Calculated properties

r2SCAN molecular dynamics run on bare Si(100), with buckled dimers (p(2×2)), one impact of a neutral 50 eV Kr atom, incident along the normal, aimed at a point 0.1 Å from the highest Si atom, on a line that passes 0.10 Å from Si at the top and 1.82 Å from Si 1.4 Å below the top, slab at 0 K (remark: one trajectory, not a mean) finished: closest approach of the projectile to any Si atom = 1.59 Å, greatest recoil energy of any of the slab's Si atoms = 30.85 eV